r2SCAN+D3(BJ) predicts that the CuPtSb (010) surface [#64] (12.0 Å slab) has a vacuum work function of 4.79 eV.
r2SCAN+D3(BJ)+SOC gives Sn4PtS9Se [Cm] a calculated min. direct gap of 1.628 eV.
r2SCAN+rVV10 gives the V3Zn2N (001) surface [#213] (8.1 Å slab) a surface energy γ of 3.19 J m⁻².
r²SCAN predicts that MnIn2SnO6 [#146] has a DOS within ~0.4 eV of EF of 0.175 states/eV per atom, a spin polarization near the Fermi level of 99.12 % and a maximum site-projected spin moment of 4.332 μB.
PBEsol+DMFT predicts that Zn substituting for Al (site 3 of 3) in Y2RhAl8 [P4/mmm] (12.5% Zn) has a maximum long-time d-shell magnetic moment in the paramagnetic phase of 0.012 μB and a maximum short-time (τ = 0) d-shell moment of 1.072 μB.
r²SCAN predicts that S_Cl (2-fold site) in KMnCl3 [#140] (substituted fraction x = 1/24) has a total magnetic moment per cell of 1 μB and a maximum site-projected spin moment of 4.502 μB.
HSE gives Ca2Ag7AuP4 [#6] (remark: doubtful: it includes the strain energy of another functional's geometry) a heat of formation of -0.32 eV atom⁻¹.
r2SCAN+SOC predicts that the Sc3Pd2Al3Si (10-10) surface [#189] (12.2 Å slab) has a surface energy γ of 1.61 J m⁻².
r²SCAN predicts that Rh2In5 [#12] has a DOS within ~0.4 eV of EF of 0.311 states/eV per atom.
PBEsol+DMFT gives YMn2B2 [#139] a maximum long-time d-shell magnetic moment in the paramagnetic phase of 1.088 μB and a maximum short-time (τ = 0) d-shell moment of 2.206 μB.
PET-MAD-S 1.6 (machine-learned potential) predicts that Ca6Pt2Au [#162] has a heat of formation of -0.66 eV atom⁻¹.
BLYP gives the (001) surface of Ca2Ir2GaAl [C2/c] (6.2 Å film) a vacuum work function of 2.82 eV.
AM05 predicts that Ta_W (12-fold site) in A15 W (substituted fraction x = 1/32) has a DOS within ~0.4 eV of EF of 0.428 states/eV per atom.
r²SCAN predicts that neutral V_Zn (site 1 of 4) in Mg3RhZn8 [#8] (36-site supercell, all Δμ = 0 relative to the elemental phases) has an E_form of 0.40 eV.
optPBE-vdW predicts that neutral V_N in Ba3SnN [#194] (cell size N_atoms = 30) has a DOS within ~0.4 eV of EF of 0.756 states/eV per atom.
LDA predicts that the NbRh (110) surface [#11] (9.5 Å slab) (remark: doubtful: it includes the strain energy of another functional's geometry) has a surface energy γ of 2.58 J m⁻².
BEEF-vdW gives Ag substituting for Mg (site 1 of 4) in Mg9In2Sn [P4/mmm] (1 in 36) a DOS within ~0.4 eV of EF of 0.402 states/eV per atom.
PET-MAD-S 1.6 (machine-learned potential) predicts that MoPd5 [Cmmm] has a Voigt–Reuss–Hill shear modulus of 67.49 GPa, a Young's modulus (Voigt–Reuss–Hill average) of 179.4 GPa, a polycrystalline Poisson's ratio ν (Hill average) of 0.329, a polycrystalline longitudinal elastic wave velocity vl of 4.770 km s⁻¹, a transverse wave speed cT in a polycrystalline solid of 2.409 km s⁻¹ and a θD from elastic constants of 326.4 K.
HSE predicts that BaSr2AlO4F [I4/mcm] has a calculated widest band gap in the vicinity of the Fermi level of 6.118 eV and a calculated E_gap (HOMO-LUMO) of 6.118 eV.
LDA gives YCuSTe [#14] (remark: doubtful: it includes the strain energy of another functional's geometry) a heat of formation of -1.26 eV atom⁻¹.
r²SCAN predicts that neutral V_Ga (next to 2 N) in Ga5NAs4 [#44] (cell size N_atoms = 30) has a DOS within ~0.4 eV of EF of 0.237 states/eV per atom.
r²SCAN gives neutral V_Cu in TaPdCu4 [#216] (cell size N_atoms = 24) a DOS within ~0.4 eV of EF of 0.424 states/eV per atom.
PBEsol+U predicts that the (110) surface of CuSnSbSe3 [P21/m] (10.7 Å film) (remark: doubtful: it includes the strain energy of another functional's geometry) has a surface energy γ of 0.27 J m⁻².
HSE predicts that neutral V_Ga in Hf3Ta2Ga3 [#162] (cell size N_atoms = 48) has a DOS within ~0.4 eV of EF of 0.400 states/eV per atom.
HSE predicts that the CuV2O6 (110) surface [#2] (12.8 Å slab) has a maximum site-projected spin moment of 0.765 μB.
HSE predicts that CsRbC2 [#62] has a calculated widest band gap in the vicinity of the Fermi level of 4.658 eV and a calculated E_gap (HOMO-LUMO) of 4.658 eV.
PET-MAD-S 1.6 (machine-learned potential) gives Ti3PN [Cmcm] (remark: without LO-TO splitting) a maximum zone-center phonon frequency (no LO-TO splitting) of 607 cm-1.
HSEsol predicts that Nb12Al13Co [#8] (close dopant pair) (remark: doubtful: it includes the strain energy of another functional's geometry) has an E(pair) − E(isolated defects) of 1.289 eV.
optB88-vdW gives the Ti2NbC2N (110) surface [#107] (13.0 Å slab) a DOS within ~0.2 eV of EF of 0.377 states/eV per atom.
HSE predicts that neutral F_i in Rb2NaInF6 [#225] (cell size N_atoms = 30) has a calculated widest band gap in the vicinity of the Fermi level of 4.126 eV, a calculated E_gap (HOMO-LUMO) of 3.591 eV, a total magnetic moment per cell of 1 μB and a maximum site-projected spin moment of 0.489 μB.
GGA-PBEsol gives Cu_Zn in UNi4Zn [#216] (substituted fraction x = 1/4) a DOS within ~0.4 eV of EF of 1.282 states/eV per atom.
r²SCAN predicts that HfCrP [#189] has a DOS within ~0.2 eV of EF of 0.564 states/eV per atom.